Computed values

* amorphous phase of In-Ga-Zn-O with 4:1:1 cation stoichiometry, In atom (bonded to 6 O; to 5 O without the defect; 1.99 Å from the defect) at an O vacancy (charge +2; the missing O was bonded to 2 In and 1 Ga; nearest metals In at 2.0 Å, Ga at 2.1 Å, In at 2.7 Å, Zn at 3.1 Å and Ga at 3.1 Å): DFT-r2SCAN (remark: not checked against measurements; a learned potential made the glass; without the cell's charged background, about 0.2 eV higher per unit of positive charge; with the core hole its sign may differ) In 1s BE shift (initial state only) vs. mean In BE of the defect-free film 0.74 eV, ΔE_B(In 1s, initial state) with respect to the same site in the defect-free cell 0.33 eV
* indium gallium oxide (amorphous, 1 In per 2 Ga), In atom (bonded to 5 O; 3.59 Å from the defect) at an O vacancy (charge +2; the missing O was bonded to 2 Ga; nearest metals Ga at 2.2 Å, Ga at 2.7 Å, Ga at 2.9 Å, In at 3.4 Å and In at 3.5 Å): DFT-r2SCAN (remark: not checked against measurements; a learned potential made the glass; without the cell's charged background, about 0.2 eV higher per unit of positive charge; with the core hole its sign may differ) In 1s BE shift (initial state only) vs. mean In BE of the defect-free film 0.57 eV, ΔE_B(In 1s, initial state) with respect to the same site in the defect-free cell -0.06 eV